Calculated properties

Compound; Symmetry; Case; Theory; Calculated minimum direct band gap [eV]; expt.
In3YN4; #221; -; LAK; 0.416; -
Ag6STeI2; C2; -2.25% uniaxial strain along [001], other dimensions held; PBE0@PBE; 2.098; -
ZrHfSe4; #164; biaxial ε∥ = +0.75%, (0001) plane; HSE06@PBE; 1.942; -
wurtzite BAs; #186; +2% equibiaxial strain in (0001), other strain components zero; HSE06@PBE; 2.377; unstrained BAs (F-43m): smallest direct gap = 4.12 eV (298 K, ellipsometry)
HAlO2; #31; -; GW (G0W0@PBE); 8.312; -
Sc2InAlO6; P-6m2; on the lattice of Sc2GaAlO6; TPSS; 3.296; -
B1 LiCl; -; at p = 6 GPa; PBE0; 9.437; LiCl (rock salt, Fm-3m) at ambient pressure: band gap = 9.4 eV (mostly low-temperature values)
anatase TiO2; I41/amd; -; r2SCAN+rVV10; 2.825; smallest direct gap = 3.5 eV (anatase)